amorphous titanium hafnium yttrium oxide (Ti0.65Hf0.25Y0.1O1.95) / r2SCAN+rVV10 (remark: a learned potential made the glass) / c_v (harmonic, 500 K): 0.560 kJ/(kg K) / c_v (harmonic, 600 K): 0.581 kJ/(kg K)